Simulation summary

## Br$_{3}$CsNb [P6$_{3}$/mmc]
r²SCAN results
ρ: 4.73 g/cm^3
energy above the convex hull of competing phases: 59 meV atom⁻¹
cohesive energy E$_{c}$: 3.62 eV atom⁻¹